First-principles data

orthorhombic RuIrCo (No. 44) | DFT (PBE) | heat of formation 0.0 eV per atom